Simulation summary

NbCrP(10-10) surface [P-62m, no. 189], 5.5 Å thick film by HSE06 → D(E) averaged from about 0.2 eV below to about 0.2 eV above EF 0.359 states/eV per atom, electron spin polarization in an energy window around EF 8.42 %, maximum spin magnetic moment on a single atom 2.946 μB
BaIr2PdGa4 [R-3m], (11-20) surface, 10.6 Å film by HSE06 (remark: doubtful) → D(E) averaged from about 0.2 eV below to about 0.2 eV above EF 0.345 states/eV per atom
In4PAs3 [R-3m], (10-10) surface, 3.4 Å film by SG4 (remark: doubtful) → D(E) averaged from about 0.2 eV below to about 0.2 eV above EF 0.425 states/eV per atom
Y6SiTe3S2(100) surface [C2/m, no. 12], 10.0 Å thick film by r2SCAN → D(E) averaged from about 0.2 eV below to about 0.2 eV above EF 0.622 states/eV per atom
SrMgZn [P-6m2], (11-20) surface, 9.6 Å film by HSE06 → D(E) averaged from about 0.2 eV below to about 0.2 eV above EF 0.770 states/eV per atom
NbPd7 [I4/mmm, no. 139] by PBEsol → D(E) averaged from about 0.2 eV below to about 0.2 eV above EF 0.545 states/eV per atom, Hill-averaged shear modulus GH 85.20 GPa, E_Hill 225.3 GPa, second-order elastic constant C11 290.2 GPa, second-order elastic constant C12 169.3 GPa, second-order elastic constant C13 173.6 GPa
CaHgSn [P63mc], (10-10) surface, 4.2 Å film by BEEF-vdW → D(E) averaged from about 0.2 eV below to about 0.2 eV above EF 0.558 states/eV per atom
Zr4NiGa [I422, no. 97] by PBEsol → D(E) averaged from about 0.2 eV below to about 0.2 eV above EF 1.109 states/eV per atom, Hill-averaged shear modulus GH 23.40 GPa, E_Hill 65.97 GPa, second-order elastic constant C11 174.4 GPa, second-order elastic constant C12 100.2 GPa, second-order elastic constant C13 100.9 GPa
Y5Sn3 [I4/mcm], (101) surface, 8.1 Å film by r2SCAN → D(E) averaged from about 0.2 eV below to about 0.2 eV above EF 0.961 states/eV per atom
VMo [Pmmn], (010) surface, 13.0 Å film by HISS → D(E) averaged from about 0.2 eV below to about 0.2 eV above EF 0.690 states/eV per atom
RhIn2(110) surface [Fm-3m, no. 225], 11.1 Å thick film by PBEsol → D(E) averaged from about 0.2 eV below to about 0.2 eV above EF 0.520 states/eV per atom
CaZnSn [P6_3mc, no. 186] by HSE06 → D(E) averaged from about 0.2 eV below to about 0.2 eV above EF 0.074 states/eV per atom